* Cu₃FeRh₄O₉ (No. 12): r²SCAN+U formation energy from the elements -0.97 eV/atom
* Sc₂Ge (No. 129): DFT-r2SCAN formation energy from the elements -0.76 eV/atom
* Ge3Si (R-3m): DFT-r2SCAN formation energy from the elements 0.17 eV/atom
* GeNbSbO₅ (No. 14): r²SCAN+rVV10 formation energy from the elements -2.08 eV/atom
* CuFeRh₂O₅ (No. 63): r²SCAN+U formation energy from the elements -0.95 eV/atom
* Fe₈Ni₁₂Al₃B₆ (No. 225): DFT-r2SCAN formation energy from the elements -0.21 eV/atom
* Ga6B (Pma2): DFT-r2SCAN formation energy from the elements 0.10 eV/atom
* VGe (P213): DFT-r2SCAN formation energy from the elements -0.26 eV/atom
* YVO3 (Pnma): r²SCAN+U formation energy from the elements -3.29 eV/atom
* Al₂TiO₅ (No. 15): DFT-r2SCAN formation energy from the elements -3.26 eV/atom; vs experimental value: Al2TiO5 (rhomb, Cmcm): formation enthalpy -2607.1 kJ/mol, or -3.3776 eV/atom (298 K)
* CuB₂O₄ (No. 55): r²SCAN+U+rVV10 formation energy from the elements -2.02 eV/atom
* CoFeSe₃ (No. 12): r²SCAN+rVV10 formation energy from the elements -0.33 eV/atom
* CrHfO5 (P4/n): r²SCAN+rVV10 formation energy from the elements -2.56 eV/atom
* Mn₂PdBi₂ (No. 12): r²SCAN+rVV10 formation energy from the elements 0.04 eV/atom
* ZrVTe₄ (No. 11): r²SCAN+rVV10 formation energy from the elements -0.68 eV/atom
* Ni₂Ir₂S₅ (No. 15): r²SCAN+rVV10 formation energy from the elements -0.36 eV/atom
* Sn₂(PO₄)F (No. 14): r²SCAN+rVV10 formation energy from the elements -2.10 eV/atom
* NaAlBi₂ (No. 113), NSP calculation: r²SCAN+rVV10 formation energy from the elements -0.10 eV/atom
* Bi₂IrTe₅ (No. 2): DFT-r2SCAN formation energy from the elements -0.25 eV/atom
* Sc3AlCrN5 (P3m1): DFT-r2SCAN formation energy from the elements -1.67 eV/atom
* TiAg5Hg (P4/nmm): DFT-r2SCAN formation energy from the elements -0.03 eV/atom
* Ni₃IrO₆ (No. 146): r²SCAN+U formation energy from the elements -1.07 eV/atom
* Ba₂TaV₃O₃F₁₈ (No. 155), NSP calculation: DFT-HSE06 formation energy from the elements -3.21 eV/atom
* VP (No. 109): r²SCAN+rVV10 formation energy from the elements -0.91 eV/atom; vs experimental value: VP (P63/mmc): formation enthalpy -255.2 kJ/mol (298 K, relative to red phosphorus)
* Mn₇OF₁₈ (No. 2): r²SCAN+U+rVV10 formation energy from the elements -2.56 eV/atom
* U₂TiC₂ (No. 12): DFT-r2SCAN formation energy from the elements -0.47 eV/atom
* Cu4SnTe4 (I4/mmm): r²SCAN+rVV10 formation energy from the elements -0.01 eV/atom
* NiIrCl5 (Immm): r²SCAN+U+rVV10 formation energy from the elements -0.54 eV/atom
* BaCu₃NbO₅ (No. 7): DFT-r2SCAN formation energy from the elements -1.94 eV/atom
* CsRuO4(O2)Cl (P-1): DFT-r2SCAN formation energy from the elements -0.86 eV/atom
* Ge₃O₅ (No. 14): r²SCAN+rVV10 formation energy from the elements -1.75 eV/atom
* Sc₂InN₃ (No. 129), NSP calculation: DFT-r2SCAN formation energy from the elements -1.37 eV/atom